S at the Σ7 symmetric tilt GB with (321) boundary plane and [-111] rotation axis in fcc Rh, one solute atom per 0.81 nm² by PBEsol (remark: the same calculation in r2SCAN missed its lab check) => segregation energy from a substitutional site in bulk Rh (negative if bound) (most stable site) -1.66 eV